First-principles data

[MACE-MPA-0 (machine-learned potential)] brookite O2Ti(010) slab [Pbca], 9.3 Å film: surface energy σ = 0.7 J/m²; vs experimental value: O2Ti (brookite, Pbca): mean surface energy = 1 J/m² (calorimetry)
[PBEsol] Fe [Fm-3m], (111) surface, 13.8 Å film (remark: doubtful: the reference from which the result counts may be unsound): surface energy σ = 3.2 J/m²; vs experimental value: Fe (α (bcc), Im-3m): mean surface energy = 2.2 J/m²
[PBE] WNi4 [I4/m], (110) surface, 4.0 Å film (remark: doubtful: it includes the strain energy of another functional's geometry): surface energy σ = 2.6 J/m²
[PBE] zinc-blende SeZn(110) slab [F-43m], 6.1 Å film: surface energy σ = 0.3 J/m²; vs experimental value: surface energy = 0.6 J/m² ((110) face, fracture energy, fracture experiments)
[PET-OMat-S (machine-learned potential)] ordered ZnS0.75Te0.25(11-20) slab [P3m1], 3.9 Å film: surface energy σ = 0.2 J/m²
[PET-OMat-S (machine-learned potential)] Cu2Sb-type MnAlGe [P4/nmm], (100) surface, 9.6 Å film: surface energy σ = 1.3 J/m²
[SevenNet-0 (machine-learned potential)] CdZnTe2 [P3m1], (11-20) surface, 6.6 Å film: surface energy σ = 0.2 J/m²
[LDA] wurtzite ZnTe [P63mc], (11-20) surface, 8.5 Å film: surface energy σ = 0.4 J/m²; vs experimental value: ZnTe (F-43m): surface energy = 0.56 J/m² ((110) face, fracture energy, fracture experiments)